Simulation summary

| crystal | symmetry | theory | result |
|---|---|---|---|
| CaCoAgGe | P4/nmm, #129 | r2SCAN with spin–orbit coupling | magnetocrystalline anisotropy constant -0.031 MJ/m³; MAE -0.015 meV per magnetic atom |
| MnPd15Sb4 | P4/mmm | r2SCAN with spin–orbit coupling | magnetocrystalline anisotropy constant -0.024 MJ/m³; MAE -0.048 meV per magnetic atom |
| W2MnRh9 | P4/mmm | r2SCAN with spin–orbit coupling | magnetocrystalline anisotropy constant 0.29 MJ/m³; MAE 0.30 meV per magnetic atom; anisotropy field Ba 2.7 T; hardness parameter κ 2.25; upper limit of the energy product 14 kJ/m³ |
| MgVO2 | Fd-3m, #227 | r2SCAN with spin–orbit coupling | magnetocrystalline anisotropy constant 0.067 MJ/m³; MAE 0.016 meV per magnetic atom |
| NbV2Al | P4/mmm, #123 | r2SCAN with spin–orbit coupling | magnetocrystalline anisotropy constant -0.089 MJ/m³; MAE -0.017 meV per magnetic atom |
| La2MnNi9 | Cmmm, #65 | r2SCAN with spin–orbit coupling | magnetocrystalline anisotropy constant 0.24 MJ/m³; MAE 0.088 meV per magnetic atom; anisotropy field Ba 1.4 T; hardness parameter κ 1.25; upper limit of the energy product 39 kJ/m³ |
| YMn6Ge6 | P6/mmm | r2SCAN with spin–orbit coupling | magnetocrystalline anisotropy constant -0.050 MJ/m³; MAE -0.0099 meV per magnetic atom |
| V4CrCo | P4/mmm, #123 | r2SCAN with spin–orbit coupling | magnetocrystalline anisotropy constant 0.044 MJ/m³; MAE 0.0052 meV per magnetic atom |
| FePd3Al4 | P4/mmm | r2SCAN with spin–orbit coupling | magnetocrystalline anisotropy constant 0.099 MJ/m³; MAE 0.067 meV per magnetic atom |
| MnPt9Al2 | P4/mmm, #123 | r2SCAN with spin–orbit coupling | magnetocrystalline anisotropy constant -0.76 MJ/m³; MAE -0.84 meV per magnetic atom |
| ZrFeIr | Imma | r2SCAN with spin–orbit coupling | magnetocrystalline anisotropy constant 0.087 MJ/m³; MAE 0.026 meV per magnetic atom |
| FePd2Pt | P4/mmm, #123 | r2SCAN with spin–orbit coupling | magnetocrystalline anisotropy constant 0.047 MJ/m³; MAE 0.017 meV per magnetic atom |
| V5Ru4Rh | P4/mmm, #123 | r2SCAN with spin–orbit coupling | magnetocrystalline anisotropy constant -0.076 MJ/m³; MAE -0.013 meV per magnetic atom |
| YCrOTe2 | C2/m, #12 | r2SCAN with spin–orbit coupling | magnetocrystalline anisotropy constant 0.60 MJ/m³; MAE 0.40 meV per magnetic atom; anisotropy field Ba 4.5 T; hardness parameter κ 2.59; upper limit of the energy product 22 kJ/m³ |
| LaMnN3 | C2/m, #12 | r2SCAN with spin–orbit coupling | magnetocrystalline anisotropy constant 0.11 MJ/m³; MAE 0.049 meV per magnetic atom |
| Fe5Si | P-3m1, #164 | r2SCAN with spin–orbit coupling | magnetocrystalline anisotropy constant 1.19 MJ/m³; MAE 0.10 meV per magnetic atom; anisotropy field Ba 1.4 T; hardness parameter κ 0.58; upper limit of the energy product 871 kJ/m³ |
| WCrIr6 | P4/mmm, #123 | r2SCAN with spin–orbit coupling | magnetocrystalline anisotropy constant -1.59 MJ/m³; MAE -1.1 meV per magnetic atom |
| Mg2ZrNi9 | R-3m, #166 | r2SCAN with spin–orbit coupling | magnetocrystalline anisotropy constant -0.45 MJ/m³; MAE -0.047 meV per magnetic atom |
| Fe15GaGe4 | P4/mmm, #123 | r2SCAN with spin–orbit coupling | magnetocrystalline anisotropy constant 0.11 MJ/m³; MAE 0.012 meV per magnetic atom; anisotropy field Ba 0.16 T; hardness parameter κ 0.21; upper limit of the energy product 209 kJ/m³ |
| MnInAlF6 | P312, #149 | r2SCAN with spin–orbit coupling | magnetocrystalline anisotropy constant -0.013 MJ/m³; MAE -0.012 meV per magnetic atom |
| Sc5TiZn4 | P4/mmm, #123 | r2SCAN with spin–orbit coupling | magnetocrystalline anisotropy constant 0.0064 MJ/m³; MAE 0.0077 meV per magnetic atom |
| MgNi2Pt9 | P4/mmm, #123 | r2SCAN with spin–orbit coupling | magnetocrystalline anisotropy constant 1.15 MJ/m³; MAE 0.63 meV per magnetic atom |
| TaCoNi6 | P4/mmm | r2SCAN with spin–orbit coupling | magnetocrystalline anisotropy constant -0.70 MJ/m³; MAE -0.39 meV per magnetic atom |
| FeCo6Rh | Amm2, #38 | r2SCAN with spin–orbit coupling | magnetocrystalline anisotropy constant 0.030 MJ/m³; MAE 0.0025 meV per magnetic atom |
| MnGe2Br6 | C2/m | r2SCAN with spin–orbit coupling | magnetocrystalline anisotropy constant 0.025 MJ/m³ |
| TiNi15Al4 | P4/mmm, #123 | r2SCAN with spin–orbit coupling | magnetocrystalline anisotropy constant 0.0043 MJ/m³; MAE 0.0004 meV per magnetic atom |
| Fe5Pt6Al | Cmmm, #65 | r2SCAN with spin–orbit coupling | magnetocrystalline anisotropy constant 2.59 MJ/m³; MAE 0.54 meV per magnetic atom; anisotropy field Ba 5.3 T; hardness parameter κ 1.47; upper limit of the energy product 302 kJ/m³ |
| Ni4Rh2Pt3 | C2/m, #12 | r2SCAN with spin–orbit coupling | magnetocrystalline anisotropy constant 1.78 MJ/m³; MAE 0.22 meV per magnetic atom; anisotropy field Ba 7.1 T; hardness parameter κ 2.36; upper limit of the energy product 80 kJ/m³ |
| ScTiAg4 | P4/mmm | r2SCAN with spin–orbit coupling | magnetocrystalline anisotropy constant -0.046 MJ/m³; MAE -0.030 meV per magnetic atom |
| Zr2FeRu | P4/mmm | r2SCAN with spin–orbit coupling | magnetocrystalline anisotropy constant -0.16 MJ/m³; MAE -0.066 meV per magnetic atom |
| Mn(BH4)2 | I41/acd | r2SCAN with spin–orbit coupling | magnetocrystalline anisotropy constant -0.033 MJ/m³; MAE -0.018 meV per magnetic atom |
| Zr8FeRh3 | C222, #21 | r2SCAN with spin–orbit coupling | magnetocrystalline anisotropy constant 0.039 MJ/m³; MAE 0.058 meV per magnetic atom |